First-principles data

We ran HSE06 on Co(i) in α-aluminum(III) oxide [No. 167] (charge +2, spin 3/2, about Ci symmetry, nucleus: O with 4 Al at 1.90 to 2.08 Å and 1 Co at 1.99 Å, 1.99 Å from the atom with the most spin, mean of 4 alike) and found that its p contribution to the site's PAW-sphere spin magnetisation is 0.051 electrons.
When Rh(CH2CHCH2)(CO)2* dissociation to Rh(CO)2* + CH2CHCH2* on CH2CHCH2-precovered Rh(211) (1.9 CH2CHCH2 nm⁻²) (1.07 nm² of surface per periodic cell) is calculated with optB88-vdW//rev-vdW-DF2 (remark: the same calculation in rev-vdW-DF2 missed its lab check on clean surfaces' barriers; the layer rearranges into a higher form than its reference, and a lower one may exist; the clean surface was searched harder than the layer; the clean surface's value is doubtful), the E_TS(covered) − E_TS(clean), both relative to the gas phase is 0.78 eV.
When an O atom (of a hydroxyl; neighbours Ga at 1.86 Å (which has 5 O), In at 2.16 Å (5 O); H at 1.026 Å; 1.03 Å from the defect) at interstitial H (charge +1; as a hydroxyl; nearest metals In at 2.3 Å, Ga at 2.4 Å, Ga at 2.7 Å, In at 3.0 Å and In at 3.2 Å) in amorphous indium-gallium oxide (2:1 In:Ga) (1 eV broadening applied, energy calibrant: measured ZnO peak) is calculated with r²SCAN with half a core hole (remark: such values missed their lab check; a learned potential made the glass), the rising-edge energy at 0.25 Mb in the O K-edge absorption spectrum is 533.28 eV, the E_centroid (O K-edge XAS, 528–548 eV) is 540.31 eV, the photon energy of the 1st of 3 absorption maxima at the oxygen K edge is 534.9 eV, the position of the 2nd of 3 oxygen K-edge absorption peaks is 537.0 eV and the energy of the 3rd of 3 peaks in the O K-edge XAS spectrum is 539.6 eV.
We ran ωB97X-D3(BJ) on the reactant complex of the gas-phase ligand exchange Sc(Me-amd)Cp2 + AlH3 → ScH(Me-amd)Cp + AlH2Cp (singlet; Me-amd: N,N'-dimethylacetamidinate) and found that its entropy change from the isolated reactants at 298 K and 1 bar is -181.7 J/(mol K), its length of the additional Sc-Al bond between the two reactants is 3.17 Å, its order of the additional scandium-aluminum bond between the two reacting species from Mayer analysis is 0.23, its length of the additional N-Al bond between the two reactants is 1.91 Å, its order of the additional nitrogen-aluminum bond between the two reacting species from Mayer analysis is 0.74 and its total Hirshfeld charge of the reactant 1 fragment is 0.19 e.
We ran DD-PBE0 on HSE06 geometries on Ru(Al) in w-aluminium nitride (charge -1, spin 1, about C3v symmetry, nucleus: Al with 4 N at 1.85 to 1.92 Å, 2.92 Å from the atom with the most spin, mean of 3 alike) (remark: the ground state is unsure; the sign means little, as η is near 1) and found that its e²qQ/h of ²⁷Al is -2.26 MHz.
When the transition state in the aqueous oxidation of the Si-H bond of Si-H at a corner of a ten-atom cage cut from silicon and capped with H, as on a (111) face (a cluster model of silicon) by H2SO5 (3 further explicit waters, etchant at 1 mol/L, its parts already together, one-step oxidation; at this point: Si-O forms, H-O forms, Si-H breaks, O-O breaks and H transfer) is calculated with B3LYP-D4/C-PCM, the distance between the central Si and the leaving H is 1.589 Å, the absolute value of the imaginary frequency is 804 cm-1, the forming Si–O bond distance is 2.945 Å and the angle between the forming bond and the leaving-group bond is 11 degrees.
We ran rev-vdW-DF2 on the band of the antisymmetric deformation of CH3 bonded to N (mixed with the antisymmetric deformation of CH3 bonded to C; the lower in wavenumber of 2 such; one mode per cell) at the reacting site after the step Si-H* + Hf(NEtMe)4 → Si-NEtMe* + HfH(NEtMe)3 on Si(100)-(2×1), with one H on each dimer atom (1.2 nm² cell) (remark: not checked against measurements; the product may have lower forms) and found that its IR intensity per cell from the dynamic dipole normal to the surface is 0.5 km/mol.
When the gas-phase dissociative ionization e⁻ + ScCp2H → ScCpH⁺ + Cp + 2 e⁻ is calculated with B2GP-PLYP-D3(BJ)//ωB97X-D3(BJ) (remark: not checked against measurements), the thermodynamic threshold (T = 0 K) is 10.49 eV.
When the aqueous conversion of [Hg(C2O4)(OH)(H2O)]⁻ (distorted seesaw, singlet, ligand bound by 2 carboxyl O) to [Hg(C2O4)(OH)]⁻ (T-shaped, singlet, ligand bound by 2 carboxyl O) (balanced by liquid water; ligand, in any protonation state: oxalate) is calculated with r²SCAN-D4/SMD//B3LYP-D4 with no outer waters (remark: not checked against measurements), the standard Gibbs free energy change at 25 °C is -4.4 kJ/mol.
We ran HISS on the V(O)–V(O) complex in monoclinic hafnium(IV) oxide [No. 14] (4-fold Hf-coordinated O site (mean distance 2.20 Å) and 3-fold Hf-coordinated O site (mean distance 2.08 Å), total magnetic moment 0 μB for q = +2 and 1 μB for q = +1, metastable configuration for q = +2) (remark: the pair isn't bound at some charges; the host also self-traps holes; such values missed their lab check) and found that its vertical emission energy for radiative hole capture at charge state +1 is 3.35 eV and its vertical hole photoionization energy of the defect in charge state +2 is 5.11 eV.
We ran harmonic transition-state theory on rev-vdW-DF2 on the step Ru(acac)2(CO)2* → Ru(acac)(CO)2* + acac* on an Ru(0001) slab carrying 5.0 preadsorbed CH3 per nm² (1.59 nm² cell, acac: acetylacetonate) (remark: this method missed its lab check on clean surfaces' barriers; any barrier to entering the layer is left out; may be too fast, as any rise to the separated fragments isn't counted) and found that its log10 γ (reaction probability per gas-phase collision with the surface, no blocking by the layer, 300 °C) is -6.9.
We ran all-electron r²SCAN ΔSCF on r²SCAN+rVV10 geometries on a C atom (bonded to 4 Cl) of gaseous carbon tetrachloride (CCl4) (single molecule in vacuum) and found that its ΔBE(C 1s) vs. gas-phase CH4 (reference C bonded to 4 H) is 5.83 eV.
We ran DD-PBE0 on HSE06 geometries on the Ga(Hf)–N(O) complex in ordered Hf0.5Zr0.5O2 [No. 7] (polar orthorhombic phase, Hf and Zr in alternate (001) planes, charge -1, spin 1/2, on the O site with 2 Hf and 1 Zr at a mean 2.11 Å, about C1 symmetry, nucleus: N with 1 Ga at 1.95 Å, 1 Hf at 2.22 Å and 1 Zr at 2.25 Å, part of the defect and with the most spin) (remark: this charge is never the stable one) and found that its ¹⁴N isotropic hyperfine coupling constant is 23.1 MHz, its ¹⁴N anisotropic hyperfine constant b (A∥ = a + 2b) is 38.2 MHz, its C_Q(¹⁴N) is 5.32 MHz and its local spin population from Voronoi analysis is 0.868 electrons.
When Ga(Si) in zircon-type ZrSiO4 is calculated with r²SCAN, the Ga–O nearest-neighbour bond length for charge 0 is 1.76 Å, the off-centre displacement of the Ga atom at charge 0 is 0.17 Å, the Ga–O nearest-neighbour bond length for charge -1 is 1.79 Å and the off-centre displacement of the Ga atom at charge -1 is 0.00 Å.
We ran r²SCAN ΔSCF on an added O atom (bonded to 2 Hf at 1.95 to 2.03 Å and 1 Ti at 2.01 Å; 1.9 Å into the amorphous HfO2 from the electrode's outer plane) at interstitial O (1.9 Å into the amorphous HfO2 from the electrode's outer plane) in a stack of TiN(001)/amorphous HfO2/TiN(001) (remark: atoms' shifts narrowly missed their lab check; one small model of the interface; the stack has a lower, rebuilt form; includes a wider rearrangement of the stack; atoms move off their sites; the oxide's binding energies are probably too high) and found that its O 1s core-electron binding energy (CEBE) from the Fermi level, with one-line calibration to experiment is 530.83 eV.
We ran r²SCAN+rVV10//rev-vdW-DF2 on the reaction Si2H6* → 2 SiH3* on Si-terminated Mo3Si(110) precovered with 5.9 I per nm² (1.35 nm² of surface per periodic cell) (remark: the same calculation in rev-vdW-DF2 missed its lab check on clean surfaces' barriers; it may split as it lands; the layer rearranges into a higher form than its reference, and a lower one may exist) and found that its barrier height from the adsorbed reactant to the transition state is 1.96 eV.